Relaxed structures from a DFT study of Fe on Zr's site in free-standing monolayer 1T-ZrS2

They can include metastable forms and reference structures, such as a clean host or a free molecule. Learned potentials proposed many of the starting structures, and made any amorphous part.

A slab (FeS72Zr35, charge +2, net moment 4 μB), relaxed in HSE06:
108
Lattice="22.0655 0 0 -11.0328 19.1093 0 0 0 19" pbc="T T F"
S 20.182 0.976 7.594
S 16.438 1.098 7.709
S 18.335 4.268 7.691
S 0.153 4.195 7.849
S -1.854 7.436 7.793
S -0.002 10.62 7.826
S 5.544 13.741 7.843
S 1.825 13.793 7.829
S 7.378 16.877 7.758
S 3.633 16.981 7.794
S 12.807 1.081 7.891
S 14.669 4.261 7.874
S 1.919 7.417 7.872
S 16.528 7.432 7.88
S -3.712 10.64 7.885
S 3.72 10.592 7.874
S -1.884 13.827 7.91
S 9.242 13.758 7.947
S -0.061 17.005 7.908
S 9.122 1.075 8.04
S 3.777 4.242 8.023
S 10.985 4.255 7.998
S 5.569 7.415 7.987
S 9.183 7.425 8.039
S 12.839 7.444 7.972
S 7.389 10.596 7.959
S 11.033 10.641 8.031
S 14.681 10.643 7.979
S -5.561 13.88 8.039
S 7.315 4.221 8.112
S -3.771 17.007 8.075
S 11.132 17.001 8.146
S 12.87 13.947 8.184
S 5.347 0.99 8.331
S -7.447 17.123 8.399
S 1.46 0.962 8.738
Zr 20.122 3.215 8.942
Fe 10.486 18.92 9.02
Zr 7.209 19.091 8.98
Zr 16.498 3.182 9.246
Zr -0.026 6.422 9.171
Zr 5.477 15.895 9.177
Zr 3.614 19.088 9.235
Zr -3.694 6.397 9.269
Zr 14.704 6.374 9.339
Zr -1.844 9.577 9.251
Zr 1.831 9.581 9.255
Zr 16.535 9.567 9.343
Zr -0.015 12.748 9.271
Zr 3.659 12.739 9.264
Zr 9.14 15.823 9.335
Zr 1.814 15.908 9.257
Zr 12.854 3.187 9.356
Zr 2 3.479 9.436
Zr 11.041 6.378 9.446
Zr 3.759 6.492 9.42
Zr 5.543 9.591 9.383
Zr 12.872 9.551 9.433
Zr -3.686 12.728 9.367
Zr 7.349 12.714 9.369
Zr 14.689 12.745 9.445
Zr -1.845 15.921 9.385
Zr -0.023 19.098 9.378
Zr 9.211 3.192 9.493
Zr 7.385 6.375 9.515
Zr 9.211 9.559 9.461
Zr 11.062 12.74 9.495
Zr -3.677 19.104 9.511
Zr 5.577 3.16 9.636
Zr -5.498 15.887 9.586
Zr -9.144 15.966 9.934
Zr -7.299 18.979 10.11
S 0.238 1.606 10.336
S 18.493 2.081 10.489
S -1.817 5.163 10.552
S 5.568 18.065 10.582
S 9.132 18.129 10.568
S 14.767 2.089 10.703
S 16.599 5.257 10.697
S -3.635 8.447 10.711
S -0.012 8.463 10.666
S -1.809 11.641 10.73
S 1.83 11.677 10.699
S 0.034 14.836 10.74
S 3.682 14.875 10.671
S 7.28 14.904 10.739
S 1.881 18.022 10.725
S 11.086 2.1 10.839
S 12.918 5.286 10.81
S 1.776 5.423 10.821
S 14.749 8.464 10.801
S 3.639 8.556 10.8
S -5.477 11.63 10.815
S 5.479 11.713 10.776
S 9.224 5.315 10.917
S 5.491 5.387 10.931
S 7.333 8.536 10.876
S 11.048 8.492 10.88
S 9.145 11.694 10.863
S 12.879 11.654 10.897
S -3.608 14.803 10.879
S -1.783 18.014 10.862
S 7.408 2.118 10.99
S 3.593 2.285 11.029
S 10.855 14.851 10.953
S -7.259 14.738 11.058
S -5.332 17.954 11.167
S -9.044 17.882 11.406

A slab (FeS72Zr35, charge +1, net moment 5 μB), relaxed in HSE06:
108
Lattice="22.0655 0 0 -11.0328 19.1093 0 0 0 19" pbc="T T F"
S 1.793 1.043 7.956
S 5.551 1.078 7.976
S -0.036 4.243 8.014
S 3.703 4.264 7.983
S 7.375 4.259 8.035
S 1.834 7.433 8.049
S -7.38 16.949 8.009
S -3.679 16.984 8.047
S 16.622 1.025 8.143
S 9.205 1.058 8.055
S 12.888 1.057 8.081
S 11.051 4.249 8.065
S 14.729 4.236 8.087
S 18.398 4.216 8.08
S -1.848 7.42 8.07
S 5.521 7.443 8.056
S 9.204 7.445 8.066
S 12.882 7.438 8.077
S 16.563 7.425 8.084
S -3.683 10.613 8.075
S -0.004 10.615 8.07
S 3.68 10.622 8.077
S 7.36 10.636 8.086
S 11.034 10.638 8.089
S 14.711 10.623 8.077
S -5.524 13.801 8.06
S -1.841 13.796 8.068
S 1.842 13.802 8.086
S 5.524 13.823 8.113
S 12.842 13.833 8.076
S 9.195 13.875 8.141
S 0.009 16.985 8.074
S 3.7 16.977 8.109
S 20.337 0.941 8.187
S 7.37 17.001 8.191
S 10.987 17.147 8.185
Zr 3.659 0.038 9.302
Zr 1.86 3.149 9.329
Zr 5.522 3.189 9.446
Fe 0.002 0.001 9.492
Zr 11.033 0 9.505
Zr 14.719 0.004 9.514
Zr -1.814 3.141 9.489
Zr 9.199 3.185 9.478
Zr 12.88 3.187 9.513
Zr 16.566 3.169 9.528
Zr 0.005 6.347 9.481
Zr -3.667 6.352 9.52
Zr 3.671 6.365 9.472
Zr 7.359 6.374 9.482
Zr 11.038 6.372 9.5
Zr 14.72 6.368 9.508
Zr -1.841 9.545 9.501
Zr 1.833 9.549 9.494
Zr -5.516 9.554 9.516
Zr 5.516 9.555 9.508
Zr 9.2 9.56 9.514
Zr 12.874 9.565 9.512
Zr -3.687 12.742 9.501
Zr -0.005 12.736 9.509
Zr 3.675 12.735 9.522
Zr 7.362 12.744 9.526
Zr -7.365 12.756 9.492
Zr 11.026 12.763 9.531
Zr -5.533 15.941 9.477
Zr -1.847 15.922 9.488
Zr 1.833 15.924 9.523
Zr -9.218 15.967 9.501
Zr -3.685 19.106 9.476
Zr 5.509 15.92 9.575
Zr 9.169 15.962 9.678
Zr 7.374 19.072 9.697
S 0.043 1.962 10.812
S 3.66 2.104 10.816
S -9.309 18.172 10.805
S 7.337 2.125 10.895
S 11.024 2.126 10.93
S 1.841 5.234 10.865
S -1.808 5.27 10.929
S 5.508 5.29 10.895
S 9.19 5.304 10.919
S 12.872 5.31 10.939
S 16.556 5.306 10.949
S -3.673 8.483 10.942
S 0 8.471 10.922
S 3.671 8.47 10.921
S 7.354 8.484 10.932
S 11.034 8.492 10.94
S 14.711 8.492 10.943
S -5.53 11.692 10.934
S -1.849 11.673 10.933
S 1.829 11.664 10.941
S 12.881 11.69 10.942
S -7.37 14.901 10.923
S -3.697 14.877 10.918
S -0.018 14.863 10.939
S -5.587 18.088 10.856
S -1.861 18.052 10.92
S 1.833 18.051 10.946
S 14.711 2.121 10.953
S 18.417 2.161 10.989
S 5.514 11.67 10.951
S 9.195 11.677 10.958
S 3.653 14.848 10.973
S 7.333 14.843 11.026
S 11.074 14.872 10.987
S 5.479 18.039 11.027
S 9.239 18.07 11.044

A slab (FeS72Zr35, charge +1, net moment 5 μB), relaxed in HSE06:
108
Lattice="22.0655 0 0 -11.0328 19.1093 0 0 0 19" pbc="T T F"
S -3.679 10.615 7.942
S 20.481 0.275 7.972
S 12.882 1.053 8.027
S 11.037 4.236 8.023
S 14.746 4.221 8.018
S -1.81 7.408 7.989
S 1.872 7.411 8.029
S 9.186 7.441 8.024
S 12.875 7.433 8.001
S 16.545 7.419 7.958
S 0.029 10.616 7.971
S 3.69 10.611 8.025
S 7.352 10.63 8.029
S 14.697 10.619 7.957
S 11.028 10.659 8.018
S -5.522 13.838 7.987
S -1.825 13.826 7.97
S 1.853 13.81 8.014
S -3.679 17.026 8.027
S 0.002 17 8.023
S 10.479 17.582 7.972
S 5.476 1.047 8.115
S 16.636 1.007 8.087
S 9.179 1.06 8.059
S 3.643 4.22 8.117
S 7.335 4.236 8.064
S 18.525 4.178 8.116
S 5.507 7.42 8.061
S 5.502 13.813 8.065
S 9.189 13.9 8.089
S 12.879 13.953 8.113
S 3.682 16.967 8.064
S 1.781 1.031 8.228
S -0.065 4.188 8.171
S 7.257 16.928 8.154
S -7.439 16.96 8.167
Zr 0.072 6.431 9.444
Zr 11.031 6.369 9.427
Zr 14.702 6.356 9.438
Zr 18.349 6.416 9.373
Zr -5.51 9.559 9.393
Zr -1.828 9.566 9.365
Zr 1.858 9.576 9.447
Zr 12.854 9.554 9.438
Zr -3.664 12.744 9.364
Zr -0.003 12.739 9.403
Zr 14.73 12.683 9.371
Zr -1.811 15.931 9.445
Zr -5.429 15.956 9.44
Zr 7.341 0.026 9.531
Zr 11.022 0.008 9.478
Zr 5.505 3.179 9.515
Zr 9.198 3.189 9.472
Zr 12.887 3.181 9.452
Zr 16.581 3.159 9.454
Zr 3.693 6.345 9.533
Zr 7.361 6.371 9.473
Zr 5.517 9.542 9.48
Zr 9.198 9.57 9.453
Zr 3.67 12.731 9.467
Zr 7.341 12.724 9.454
Zr 11.025 12.78 9.455
Zr 1.828 15.922 9.466
Zr 3.659 19.105 9.452
Zr 3.625 0.011 9.58
Zr 1.822 3.135 9.584
Zr 5.463 15.894 9.574
Zr 9.083 15.951 9.647
Zr 7.326 18.999 9.644
Fe 0.048 0.027 9.805
Zr -1.796 3.426 9.816
Zr -8.966 15.842 9.811
S 16.57 5.325 10.849
S -3.675 8.507 10.819
S 14.73 8.505 10.835
S -5.504 11.675 10.818
S -1.852 11.671 10.815
S 12.897 11.688 10.849
S 7.371 2.136 10.94
S 11.053 2.132 10.896
S 14.732 2.125 10.885
S 18.423 2.09 10.917
S 5.536 5.316 10.941
S 9.217 5.321 10.892
S 12.885 5.314 10.87
S 1.826 5.351 10.949
S -0.02 8.522 10.86
S 3.672 8.518 10.909
S 7.373 8.505 10.897
S 11.045 8.501 10.87
S 1.806 11.67 10.877
S 5.518 11.68 10.901
S 9.206 11.695 10.887
S -3.664 14.832 10.858
S -0.024 14.84 10.876
S 3.597 14.817 10.944
S 11.023 14.908 10.918
S -5.488 18.016 10.946
S -1.821 18.031 10.907
S 1.842 18.049 10.899
S -0.044 2.089 11.013
S 3.689 2.129 11.009
S -1.849 5.478 11.02
S -7.216 14.771 11.016
S 7.298 14.823 10.992
S -9.246 18.027 11.01
S 5.456 18.019 10.989
S 9.178 18.038 11.058

A slab (FeS72Zr35, net moment 4 μB), relaxed in HSE06:
108
Lattice="22.0655 0 0 -11.0328 19.1093 0 0 0 19" pbc="T T F"
S 20.098 1.028 7.734
S 16.496 1.056 7.933
S 0.139 4.302 7.933
S 18.343 4.286 7.854
S 12.829 1.062 8.012
S 14.706 4.25 8.002
S 16.552 7.433 8.033
S -1.854 7.46 7.98
S 1.897 7.455 8.021
S -0.011 10.63 8.014
S 3.699 10.613 8.037
S 1.821 13.795 8.02
S 5.521 13.763 8.035
S 7.361 16.881 7.974
S -0.042 16.983 8.041
S 3.656 16.953 7.986
S 9.142 1.065 8.09
S 7.344 4.24 8.134
S 3.778 4.268 8.066
S 11.019 4.25 8.064
S 5.555 7.433 8.075
S 9.198 7.427 8.105
S 12.869 7.434 8.071
S -3.701 10.638 8.05
S 7.372 10.594 8.078
S 11.037 10.612 8.111
S 14.702 10.622 8.094
S 9.197 13.742 8.091
S -5.552 13.848 8.127
S -1.876 13.815 8.062
S 11.057 16.821 8.095
S -3.748 16.994 8.128
S 12.871 13.84 8.19
S 5.366 1.018 8.29
S -7.421 17.13 8.326
S 1.444 1.081 8.678
Zr 20.182 3.159 9.043
Fe 10.472 18.791 9.171
Zr 7.425 19.06 9.298
Zr 16.552 3.131 9.38
Zr 12.88 3.168 9.448
Zr -3.673 6.366 9.447
Zr -0.029 6.407 9.366
Zr -1.847 9.574 9.449
Zr 1.826 9.583 9.437
Zr 1.825 15.928 9.449
Zr 5.505 15.918 9.439
Zr 3.707 19.087 9.391
Zr 7.339 0.003 9.535
Zr 9.214 3.184 9.523
Zr 1.994 3.45 9.499
Zr 11.056 6.369 9.516
Zr 14.731 6.351 9.465
Zr 3.748 6.487 9.51
Zr 12.88 9.547 9.527
Zr 5.545 9.6 9.505
Zr 9.208 9.555 9.544
Zr 16.537 9.56 9.495
Zr -3.698 12.74 9.516
Zr 3.668 12.748 9.456
Zr 7.359 12.744 9.513
Zr -0.014 12.759 9.461
Zr -1.862 15.934 9.509
Zr 9.178 15.889 9.52
Zr 0.006 19.099 9.475
Zr 5.563 3.165 9.628
Zr 7.387 6.371 9.56
Zr 11.041 12.738 9.557
Zr 14.674 12.758 9.556
Zr -5.552 15.912 9.613
Zr -9.233 16 9.763
Zr -7.378 19.041 10.014
S 0.258 1.725 10.344
S 18.539 2.143 10.689
S -1.802 5.164 10.716
S 14.761 2.107 10.845
S 16.59 5.254 10.849
S 5.513 18.059 10.806
S 11.069 2.114 10.918
S 12.906 5.279 10.909
S 1.8 5.407 10.938
S -3.65 8.451 10.886
S -0.008 8.484 10.856
S 3.656 8.531 10.933
S 14.733 8.457 10.929
S -1.833 11.666 10.907
S 1.824 11.681 10.888
S 5.481 11.678 10.933
S 7.289 14.84 10.928
S 0.001 14.861 10.905
S 3.658 14.865 10.881
S -1.827 18.047 10.94
S 1.848 18.046 10.871
S 9.04 18.018 10.885
S 7.399 2.122 11.006
S 9.221 5.301 10.968
S 5.514 5.367 10.981
S 7.348 8.507 10.965
S 11.047 8.472 10.964
S -5.498 11.644 10.951
S 12.869 11.645 10.988
S 9.17 11.661 10.972
S -3.662 14.849 10.974
S 10.942 14.821 11.037
S 3.661 2.285 11.079
S -7.326 14.802 11.054
S -5.418 18.009 11.143
S -9.139 17.922 11.266

A slab (FeS72Zr35, charge -1, net moment 5 μB), relaxed in HSE06:
108
Lattice="22.0655 0 0 -11.0328 19.1093 0 0 0 19" pbc="T T F"
S 7.355 4.247 8.035
S 11.035 4.243 8.042
S 14.712 4.245 8.045
S 9.192 7.436 8.042
S 12.876 7.434 8.044
S 11.033 10.619 8.045
S 1.788 1.033 8.083
S 5.503 1.046 8.051
S 9.193 1.049 8.057
S 12.877 1.049 8.065
S 16.558 1.048 8.063
S 20.275 1.032 8.087
S 3.658 4.244 8.052
S 18.404 4.244 8.061
S -0.002 4.253 8.071
S -1.829 7.434 8.088
S 1.827 7.434 8.083
S 5.505 7.438 8.058
S 16.561 7.435 8.064
S -3.669 10.621 8.088
S -0.001 10.618 8.097
S 3.669 10.624 8.086
S 7.347 10.627 8.066
S 14.72 10.625 8.064
S -5.51 13.808 8.088
S -1.837 13.799 8.096
S 1.838 13.8 8.1
S 5.51 13.812 8.094
S 9.186 13.816 8.064
S 12.877 13.817 8.061
S -7.351 16.981 8.071
S -3.682 16.974 8.082
S 0.002 16.975 8.085
S 3.683 16.976 8.093
S 7.349 16.982 8.077
S 11.031 17.043 8.088
Fe 0.001 -0.001 9.5
Zr 3.605 0.002 9.495
Zr 7.329 -0.001 9.494
Zr 11.033 0 9.5
Zr 14.737 0.002 9.507
Zr 18.46 -0.002 9.505
Zr -1.801 3.119 9.501
Zr 1.804 3.122 9.496
Zr 5.496 3.174 9.453
Zr 9.187 3.18 9.47
Zr 12.879 3.181 9.478
Zr 16.573 3.172 9.467
Zr -3.664 6.346 9.504
Zr 0 6.343 9.535
Zr 3.664 6.348 9.495
Zr 7.348 6.367 9.47
Zr 11.033 6.37 9.47
Zr 14.719 6.366 9.477
Zr -1.84 9.546 9.529
Zr 1.838 9.546 9.525
Zr -5.516 9.554 9.503
Zr 5.516 9.555 9.501
Zr 9.195 9.563 9.479
Zr 12.873 9.564 9.477
Zr -3.686 12.744 9.529
Zr 0 12.74 9.535
Zr 3.685 12.742 9.531
Zr -7.368 12.763 9.504
Zr 7.369 12.761 9.508
Zr 11.033 12.767 9.467
Zr -5.541 15.938 9.534
Zr -1.847 15.928 9.524
Zr 1.844 15.93 9.53
Zr 5.535 15.936 9.544
Zr -9.232 15.988 9.501
Zr 9.227 15.988 9.505
S 0.002 2.067 10.914
S 3.685 2.127 10.923
S 7.348 2.134 10.906
S 11.03 2.134 10.916
S 14.714 2.135 10.919
S 18.384 2.128 10.93
S -1.843 5.292 10.943
S 1.846 5.293 10.938
S 5.523 5.296 10.907
S 9.194 5.308 10.902
S 12.869 5.309 10.907
S 16.542 5.299 10.917
S -3.687 8.484 10.942
S 3.686 8.482 10.937
S 7.363 8.485 10.916
S 11.033 8.491 10.908
S 14.701 8.488 10.919
S -5.529 11.675 10.943
S 5.527 11.672 10.944
S 9.206 11.676 10.92
S 12.861 11.676 10.917
S -7.371 14.868 10.943
S 7.374 14.867 10.948
S 11.035 14.857 10.931
S -9.242 18.078 10.913
S -5.526 18.062 10.938
S -1.844 18.061 10.936
S 1.839 18.06 10.943
S 5.529 18.062 10.948
S 9.244 18.076 10.917
S 0.001 8.49 10.959
S -1.843 11.676 10.961
S 1.842 11.674 10.961
S -3.68 14.866 10.958
S -0.002 14.868 10.961
S 3.678 14.863 10.965

A slab (FeS72Zr35, charge +2, net moment 4 μB), relaxed in r2SCAN+rVV10:
108
Lattice="22.0701 0 0 -11.035 19.1132 0 0 0 19" pbc="T T F"
S -1.851 7.397 7.806
S 1.88 7.42 7.819
S 16.529 7.403 7.841
S -3.706 10.603 7.775
S 0.018 10.618 7.786
S 14.676 10.614 7.84
S -5.555 13.812 7.807
S -1.831 13.822 7.787
S -3.668 17.032 7.821
S 1.865 1.077 7.872
S 5.52 1.073 7.873
S 9.207 1.071 7.9
S 12.91 1.052 7.947
S 3.689 4.243 7.872
S 11.067 4.244 7.917
S 7.371 4.255 7.897
S 5.531 7.437 7.896
S 12.883 7.438 7.914
S 9.21 7.461 7.915
S 3.706 10.632 7.879
S 7.366 10.655 7.944
S 1.867 13.821 7.885
S 0.025 17.008 7.882
S 20.525 0.281 8.038
S 18.49 4.145 8
S -0.084 4.178 7.951
S 14.768 4.202 7.956
S 11.024 10.688 7.954
S 5.518 13.853 8.022
S 12.835 13.941 7.999
S -7.459 16.952 7.951
S 3.72 16.966 8.023
S 10.507 17.633 8.039
S 16.688 0.949 8.138
S 9.167 13.978 8.136
S 7.309 16.962 8.284
Zr 0.057 6.439 9.203
Zr -1.837 9.568 9.187
Zr -3.668 12.739 9.188
Zr -0.008 12.738 9.233
Zr -5.43 15.944 9.205
Zr 3.727 0.026 9.302
Zr 7.381 0.025 9.337
Zr 1.886 3.215 9.302
Zr 5.542 3.2 9.329
Zr 9.214 3.197 9.338
Zr 3.712 6.38 9.335
Zr 7.376 6.381 9.336
Zr 11.04 6.374 9.34
Zr 18.339 6.417 9.255
Zr -5.519 9.556 9.265
Zr 1.847 9.578 9.259
Zr 14.727 12.673 9.255
Zr -1.817 15.924 9.262
Zr 11.034 0.004 9.36
Fe 0.336 0.194 9.374
Zr 16.57 3.141 9.431
Zr 12.887 3.184 9.384
Zr 14.703 6.354 9.363
Zr 5.52 9.554 9.356
Zr 9.201 9.568 9.38
Zr 12.854 9.557 9.362
Zr 3.657 12.719 9.365
Zr 7.34 12.722 9.411
Zr 11.005 12.78 9.429
Zr 1.808 15.92 9.367
Zr 3.652 19.109 9.414
Zr -1.815 3.432 9.633
Zr -8.971 15.825 9.633
Zr 5.417 15.869 9.59
Zr 9.019 15.937 9.881
Zr 7.276 18.955 9.881
S -1.865 11.665 10.648
S 0.014 1.973 10.701
S 1.819 5.319 10.726
S -3.661 8.511 10.683
S -0.023 8.498 10.668
S 3.643 8.495 10.747
S 14.748 8.515 10.747
S 1.771 11.645 10.732
S -5.495 11.687 10.683
S -3.688 14.844 10.67
S -0.065 14.824 10.733
S -5.521 18.03 10.727
S -9.319 18.139 10.701
S 3.679 2.124 10.761
S 7.356 2.125 10.772
S 11.031 2.123 10.795
S 5.518 5.309 10.77
S 9.203 5.314 10.78
S 12.883 5.319 10.8
S 16.591 5.344 10.779
S 7.354 8.492 10.792
S 11.047 8.499 10.799
S 5.478 11.646 10.82
S 12.923 11.695 10.777
S -1.857 18.021 10.751
S 1.79 18.033 10.823
S 14.714 2.13 10.854
S 18.478 2.161 10.909
S -1.809 5.466 10.855
S 9.201 11.677 10.851
S -7.207 14.814 10.855
S 3.538 14.784 10.892
S 11.111 14.92 10.908
S 7.213 14.742 11.065
S 5.339 17.988 11.066
S 9.059 17.972 11.225

A slab (FeS72Zr35, charge +2, net moment 4 μB), relaxed in rev-vdW-DF2:
108
Lattice="21.9866 0 0 -10.9933 19.041 0 0 0 19" pbc="T T F"
S 20.13 0.95 7.581
S 16.404 1.09 7.687
S 18.277 4.234 7.667
S -1.853 7.396 7.73
S 0 10.576 7.747
S 7.36 16.827 7.729
S 3.633 16.924 7.743
S 12.769 1.083 7.844
S 0.155 4.157 7.804
S 14.623 4.242 7.841
S 1.92 7.379 7.808
S 16.468 7.395 7.833
S -3.706 10.597 7.814
S 3.717 10.552 7.81
S 1.827 13.746 7.756
S 5.535 13.699 7.792
S -1.879 13.779 7.829
S -0.059 16.951 7.839
S 5.553 7.381 7.94
S 12.792 7.418 7.935
S 7.37 10.562 7.913
S 14.623 10.603 7.926
S 9.214 13.731 7.912
S 9.088 1.078 7.988
S 3.755 4.207 7.993
S 10.946 4.241 7.96
S 9.151 7.399 8
S 10.993 10.608 7.988
S -5.549 13.837 7.974
S -3.768 16.952 8.008
S 7.284 4.204 8.076
S 12.819 13.909 8.136
S 11.102 16.957 8.113
S 5.31 0.989 8.292
S -7.438 17.079 8.354
S 1.438 0.915 8.734
Zr 20.067 3.185 8.95
Fe 10.438 18.835 9.026
Zr 7.213 19.017 9.001
Zr -0.024 6.394 9.119
Zr 16.448 3.165 9.235
Zr 18.307 6.366 9.243
Zr -1.837 9.54 9.193
Zr 1.825 9.546 9.201
Zr -0.016 12.703 9.205
Zr 3.648 12.694 9.219
Zr 5.462 15.84 9.158
Zr 1.811 15.853 9.206
Zr 3.612 19.021 9.208
Zr 12.812 3.174 9.337
Zr 14.654 6.349 9.319
Zr 16.476 9.532 9.306
Zr 5.524 9.559 9.348
Zr -3.675 12.682 9.308
Zr 7.329 12.684 9.342
Zr 9.123 15.81 9.324
Zr -1.838 15.865 9.327
Zr -0.021 19.03 9.34
Zr 1.978 3.441 9.428
Zr 11.004 6.356 9.43
Zr 3.742 6.46 9.388
Zr 9.178 9.528 9.438
Zr 12.827 9.519 9.412
Zr 14.634 12.703 9.403
Zr 9.179 3.18 9.473
Zr 7.359 6.353 9.494
Zr 11.018 12.7 9.468
Zr -5.481 15.834 9.546
Zr -3.667 19.036 9.468
Zr 5.556 3.151 9.628
Zr -9.12 15.911 9.915
Zr -7.278 18.918 10.1
S 0.179 1.592 10.338
S 18.434 2.074 10.52
S -1.799 5.15 10.55
S -0.01 8.432 10.632
S 5.541 17.993 10.595
S 9.105 18.076 10.603
S 14.715 2.075 10.705
S 16.545 5.241 10.7
S -3.613 8.421 10.689
S -1.799 11.6 10.688
S 1.819 11.634 10.663
S 0.032 14.778 10.701
S 3.661 14.817 10.653
S 7.255 14.856 10.738
S 1.873 17.949 10.706
S 11.048 2.084 10.833
S 12.875 5.266 10.812
S 1.759 5.404 10.808
S 14.702 8.438 10.794
S 3.618 8.528 10.777
S -5.449 11.591 10.789
S 5.454 11.675 10.758
S -3.59 14.746 10.843
S -1.776 17.94 10.834
S 9.19 5.295 10.917
S 5.466 5.373 10.93
S 7.302 8.512 10.869
S 11.009 8.466 10.879
S 12.837 11.619 10.887
S 9.112 11.659 10.859
S 7.385 2.1 10.985
S 3.579 2.277 11.044
S -7.226 14.684 11.04
S 10.814 14.803 10.956
S -5.302 17.881 11.152
S -9.014 17.815 11.419

A slab (FeS72Zr35, charge +1, net moment 3 μB), relaxed in rev-vdW-DF2:
108
Lattice="21.9866 0 0 -10.9933 19.041 0 0 0 19" pbc="T T F"
S 9.144 1.053 8.024
S 12.842 1.053 8.025
S 7.309 4.221 8.032
S 10.993 4.225 8.021
S 14.677 4.22 8.032
S -1.828 7.377 8.023
S 1.828 7.378 8.024
S 5.484 7.394 8.023
S 9.155 7.409 8.021
S 12.831 7.409 8.02
S 16.502 7.393 8.021
S -3.671 10.576 8.006
S 0 10.569 7.994
S 3.671 10.576 8.008
S 7.333 10.597 8.023
S 10.993 10.603 8.032
S 14.653 10.597 8.021
S -5.519 13.77 8.023
S -1.842 13.759 7.994
S 1.841 13.759 7.996
S 5.519 13.771 8.025
S -3.691 16.937 8.024
S 0 16.934 8.009
S 3.69 16.937 8.026
S 5.419 1.034 8.067
S 16.568 1.033 8.07
S 0 4.177 8.098
S 3.603 4.177 8.069
S 18.383 4.176 8.069
S 9.179 13.834 8.07
S 12.807 13.835 8.069
S -7.378 16.952 8.096
S 7.377 16.953 8.099
S 1.672 0.968 8.188
S 20.312 0.966 8.189
S 10.993 17.11 8.19
Zr -0.001 12.694 9.431
Fe -10.992 19.039 9.382
Zr 7.328 0.013 9.476
Zr 10.994 0.002 9.476
Zr 14.66 0.012 9.479
Zr 5.483 3.167 9.491
Zr 9.158 3.178 9.475
Zr 12.829 3.177 9.476
Zr 16.504 3.167 9.491
Zr 0 6.346 9.474
Zr 3.672 6.34 9.475
Zr 7.329 6.343 9.474
Zr 10.994 6.348 9.461
Zr 14.657 6.344 9.473
Zr 18.314 6.339 9.473
Zr -5.497 9.52 9.471
Zr -1.834 9.52 9.451
Zr 1.832 9.52 9.452
Zr 5.496 9.521 9.474
Zr 9.165 9.523 9.475
Zr 12.821 9.524 9.474
Zr -3.666 12.694 9.451
Zr 3.665 12.694 9.453
Zr 7.339 12.69 9.476
Zr 10.993 12.71 9.491
Zr 14.647 12.691 9.475
Zr -5.497 15.869 9.472
Zr -1.833 15.869 9.453
Zr 1.831 15.869 9.454
Zr 5.495 15.869 9.474
Zr -1.811 3.173 9.613
Zr 1.811 3.175 9.611
Zr -9.149 15.885 9.614
Zr 9.147 15.884 9.615
Zr -7.336 19.024 9.607
Zr 7.338 19.023 9.612
S 0 1.898 10.901
S 7.327 2.111 10.932
S 10.993 2.113 10.921
S 14.659 2.112 10.933
S 5.491 5.291 10.931
S 9.161 5.29 10.921
S 12.825 5.291 10.921
S 16.495 5.292 10.931
S -3.658 8.461 10.914
S -0.001 8.468 10.912
S 3.657 8.461 10.915
S 7.326 8.465 10.92
S 10.993 8.463 10.921
S 14.661 8.466 10.919
S -5.496 11.645 10.914
S -1.829 11.639 10.896
S 1.827 11.64 10.897
S 5.495 11.645 10.916
S 9.157 11.641 10.932
S 12.83 11.641 10.931
S -3.662 14.809 10.912
S -0.001 14.805 10.897
S 3.661 14.808 10.914
S -1.84 17.978 10.916
S 1.837 17.979 10.918
S -9.351 18.096 10.899
S 9.352 18.093 10.902
S 3.678 2.122 11.003
S 18.309 2.124 11.005
S -1.822 5.298 10.976
S 1.821 5.299 10.977
S -7.316 14.816 10.977
S 7.316 14.816 10.978
S 10.994 14.795 11.006
S -5.497 17.97 10.976
S 5.495 17.97 10.979
